Calculated properties

compound	symmetry	method	reflectance (450 nm) [%]	reflectance (550 nm) [%]	reflectance (633 nm) [%]	reflectance (650 nm) [%]
YScPt4Al2	P-6m2	r²SCAN	44	46	53	54